First-principles data

- SrCu2Ga [#166], wavelength: 633, thickness: 10: r2SCAN+rVV10 contrast of the reflectance between polarisations at 633 nm 31 points
- CaPd2Si2 [I4/mmm]: r2SCAN contrast of the reflectance between polarisations at 633 nm 12 points, ratio of the second-greatest to the greatest of the three principal plasma energies 0.94
- HfTa15O35 [#38], wavelength: 633, thickness: 10: PBEsol contrast of the reflectance between polarisations at 633 nm 17 points, mean absorption of a small sphere in water from 400 to 700 nm 7.3 μm² per μm³, mean absorption of a small sphere in water from 700 to 1350 nm 27.6 μm² per μm³, mean ε2 of the transitions between bands from 800 to 2500 nm 1.5
- MgPd2Sn [#225], wavelength: 633, thickness: 10: PBEsol contrast of the reflectance between polarisations at 633 nm 0 points